Computed values

| Formula | Symmetry | Case | Functional | Remark | Energy of adsorption per oxygen atom from 1/2 O2, negative when bound, neglecting zero-point vibrations [eV] |
|---|---|---|---|---|---|
| TiSi2 (titanium disilicide) | #70 | unsupported 1.7-nm-thick nanosheet with (001) faces, made, a < b < c, 8 atomic layers thick, ordered O adlayer on the top surface at 5.1 atoms/nm² | r2SCAN meta-GGA | not checked against measurements | -3.69 |